Simulation summary

## underdense amorphous InGaZnO₄ of density 4.75 g/cm³, O atom (bonded to 2 In and 1 Ga; 3.35 Å from the defect) at interstitial H (charge +1; as a hydroxyl; nearest metals In at 2.7 Å, In at 2.8 Å, Zn at 2.9 Å, In at 3.2 Å and In at 3.6 Å)
r2SCAN results
remark: not checked against measurements; a learned potential made the glass; includes a lasting rearrangement of the glass; without the cell's charged background, about 0.2 eV higher per unit of positive charge; with the core hole its sign may differ
initial-state O 1s core-level binding energy shift relative to the O average in the defect-free film: 0.09 eV
initial-state contribution to the O 1s binding energy shift, referenced to the same atom with no defect present: 0.10 eV